First-principles data

Compound & Symmetry & System & Theory & Remark & Result \\
\hline
MoC & No. 187 & tungsten diffusing by the vacancy mechanism, substitutional on the Mo site, paired with a Mo vacancy, chemical potentials limited by the elemental phases or spontaneous vacancy formation, competing compounds neglected & r2SCAN & this method missed its lab check; diffusion in real samples may be far faster & diffusion activation energy at the equilibrium vacancy concentration under Mo-rich conditions 9.39 eV; diffusion activation energy at the equilibrium vacancy concentration under C-rich conditions 8.96 eV \\
Pt & No. 225 & interstitial phosphorus, lowest-energy site, P coordinated by 6 Pt, P from PH$_3$ with H$_2$ released & PBEsol on rescaled r2SCAN geometries & not checked against measurements; run without spin, though r2SCAN would give the crystal moments & energy of solution ΔE$_{sol}$ (ZPE not included) 0.80 eV; impurity solution energy after r2SCAN zero-point correction 0.64 eV \\
fluorosilicate glass (SiOF) with 7% F (modelled as Si36F8O68) & - & reaction Si-O + H2S → Si-SH + H-O of one molecule with one Si-O bond, at one 1.62 Å bond picked for a low transition state, with the attacked Si bonded to 1 F and 3 O, and the leaving O to 2 Si at an angle of 122° to the bond & r2SCAN on r2SCAN+rVV10 geometries & barely checked against measurements; the glass is a bond-switching model; probably about 0.2 eV too low, to judge by coupled cluster on molecules & E(TS) − E(free molecule) − E(empty glass) 1.66 eV; E$_{TS}$ − E(lowest state of the molecule beside the bond) 1.38 eV \\
interstitial W in amorphous SiO$_2$ & - & E$_F$ = E$_{CBM}$ − E$_g$/2 & r2SCAN & not checked against measurements; a learned potential made the glass; no lower charge was tried & equilibrium charge state 1 e \\
reactant complex (RC) for the ligand-exchange reaction In(CH$_3$)F$_2$ + Al(CH$_3$)$_3$ → In(CH$_3$)$_2$F + Al(CH$_3$)$_2$F in the gas phase & - & singlet state & PW6B95-D3(BJ)//ωB97X-D3(BJ) & not checked against measurements & enthalpy change from the free reactants at 298 K -27.5 kJ/mol \\
pristine Si(001)(2×1) & - & gain peak (mostly the Si-H stretch of SiH2 bonded to two Si) in the infrared difference spectrum (after less before, reacting groups only, field normal to the surface, 20 cm-1 line width) of the step Si2H6(g) → Si2H5* + H* (at the two atoms of one dimer (bare Si and bare Si)), 2.4 nm² per periodic cell & r2SCAN+rVV10 & not checked against measurements; the product may have lower forms & gain in integrated IR intensity per cell, taken as that of one line of matching height 8.2 km/mol \\
Sc diffusion in bulk Ru & - & - & PBEsol & the same calculation in r2SCAN missed its lab check & energy penalty for substitutional occupancy by Sc relative to its most stable state there 0.00 eV; energy of the Sc–vacancy complex on Ru sites above the most stable Sc configuration there 2.68 eV \\
TiB2 & P6/mmm & AlB2-type structure, in tension along [2-1-10], other stresses relaxed & PBEsol & - & true stress at 1% elongation 6.37 GPa; true stress at 2.5% elongation 15.3 GPa; true stress at 5% elongation 28.8 GPa; true stress at 7.5% elongation 40.5 GPa; true stress at 10% elongation 50.4 GPa; true stress at 12.5% elongation 58.5 GPa \\